Calculated properties

Within hybrid DFT (HSE06), indium interstitial close to the amorphous HfO2/amorphous In3GaZn2O8 interface (1.0 Å into the amorphous HfO2 from interface 1, bonded to 4 O at charge +3, bonded to 1 In + 3 O at charge +1, Fermi level at the VBM of amorphous In3GaZn2O8, against tetragonal In) (remark: one site in one model; includes a wider rearrangement of the stack; not converged with the cell's size; a hybrid's energy for a metal is a doubtful reference; not checked against measurements) is found to have a formation energy of the +3 charge state of -5.41 eV and a formation energy of the +2 charge state of -3.27 eV.